We ran PBE0+SOC on a neutral Se-on-Hg antisite in Cd3HgSe2Te2 in Amm2 (32-atom cell) and found that its calculated widest gap near the Fermi level is 1.744 eV and its calculated gap between filled and empty levels is 1.744 eV.
We ran optB88-vdW on a (10-10)-oriented BaPt2In surface in P6_3/mmc, #194 (12.0 Å thick film) and found that its work function is 3.32 eV.
When a (110)-oriented Rh5CuAl4 surface in P4/mmm, #123 (8.4 Å thick film) is calculated with DFT-PBEsol, the work function is 4.87 eV.
We ran SG4 on a (110)-oriented La4RuAu surface in C2/c, #15 (13.9 Å thick film) and found that its work function is 2.64 eV.